Calculated properties

When the (11-20) surface plane of Zn2Cd2KAs3 (R-3m, #166) (6.3 Å film) is calculated with r2SCAN, the surface energy is 0.5 J/m2.

We ran PBEsol on the (1 0 0) surface plane of Cu2La4O (I4/mmm, #139) (9.8 Å film) and found that its surface energy is 0.9 J/m2.

We ran HSE06 on the (1 1 0) surface plane of La2MgO4 (Cmce, #64) (5.0 Å film) and found that its surface energy is 1.1 J/m2.

We ran PBEsol on the (10-10) surface plane of Al3PdZr2 (P63/mmc, #194) (13.9 Å film) and found that its surface energy is 1.8 J/m2.

We ran HISS on the (1 1 0) surface plane of CuAg5 (P4/mmm, #123) (6.0 Å film) (remark: doubtful: it includes the strain energy of another functional's geometry) and found that its surface energy is 0.9 J/m2.

When the (1 0 0) surface plane of FeBaP (P4/nmm, #129) (5.7 Å film) is calculated with PBEsol, the surface energy is 1.1 J/m2.

We ran LDA on the (1 1 0) surface plane of W3Ta4Ti4 (C2/m, #12) (8.9 Å film) (remark: doubtful: it includes the strain energy of another functional's geometry) and found that its surface energy is 3.0 J/m2.

When the (10-11) surface of Co2AgSn4 (R-3m) (10.7 Å film) is calculated with PBEsol, the surface energy is 1.0 J/m2.

When the (1 1 0) surface plane of GaZnSc2 (Fm-3m, #225) (9.3 Å film) is calculated with HISS (remark: doubtful: it includes the strain energy of another functional's geometry), the surface energy is 1.4 J/m2.

We ran rev-vdW-DF2 on the (0 1 0) surface plane of Sn5BaTe6 (C2/m, #12) (13.6 Å film) (remark: doubtful: it includes the strain energy of another functional's geometry) and found that its surface energy is 0.4 J/m2.

When the (110) surface of TaRhCoZn (F-43m) (6.4 Å film) is calculated with optPBE-vdW (remark: doubtful: it includes the strain energy of another functional's geometry), the surface energy is 2.0 J/m2.

When the (1 1 0) surface plane of RhZrAs (F-43m, #216) (10.7 Å film) is calculated with PET-OMat-S (machine-learned potential), the surface energy is 1.6 J/m2.

We ran PET-OMat-S (machine-learned potential) on the (1 1 0) surface plane of CrB-type YGe (7.9 Å film) and found that its surface energy is 1.3 J/m2.

We ran PET-OMat-S (machine-learned potential) on the (100) surface of Fe4CoPdNi2 (I4mm) (7.2 Å film) and found that its surface energy is 2.2 J/m2.

When the (1 0 0) surface plane of PdLaMgSi2 (I-4m2, #119) (10.4 Å film) is calculated with PET-MAD-S 1.6 (machine-learned potential), the surface energy is 1.4 J/m2.

We ran r²SCAN+rVV10 on the (0 1 0) surface plane of W2VGeSi5 (Fmm2, #42) (20.4 Å film) (remark: doubtful: it includes the strain energy of another functional's geometry) and found that its surface energy is 2.7 J/m2.

We ran PET-OMat-S (machine-learned potential) on the (1 1 0) surface plane of WTa (Fd-3m, #227) (4.5 Å film) and found that its surface energy is 2.6 J/m2.

We ran MS-PBEl on the (1 1 0) surface plane of AlZn4Cu4 (I4/mmm, #139) (11.0 Å film) (remark: doubtful: it includes the strain energy of another functional's geometry) and found that its surface energy is 1.4 J/m2.

When the (0 1 0) surface plane of Ca5As4P4 (C2/m, #12) (18.1 Å film) is calculated with PET-OMAD-S (machine-learned potential), the surface energy is 0.6 J/m2.

We ran r²SCAN+rVV10+SOC on the (0 0 1) surface plane of WTa2C3 (I4/mmm, #139) (6.6 Å film) (remark: doubtful: it includes the strain energy of another functional's geometry) and found that its surface energy is 1.8 J/m2.

When the (0 1 0) surface plane of Cd2Tl3I7 (Pbam, #55) (14.7 Å film) is calculated with PBEsol, the surface energy is 0.1 J/m2.

When the (11-20) surface of Co4Pd2Ni (R3m) (5.1 Å film) is calculated with r2SCAN, the surface energy is 1.9 J/m2.

When the (11-20) surface plane of CuNiCo2 (P3m1, #156) (3.7 Å film) is calculated with SevenNet-0 (machine-learned potential), the surface energy is 2.1 J/m2.

When the (1 1 0) surface plane of Ag3NiHf2 (P4mm, #99) (4.8 Å film) is calculated with r2SCAN (remark: doubtful: it includes the strain energy of another functional's geometry), the surface energy is 1.4 J/m2.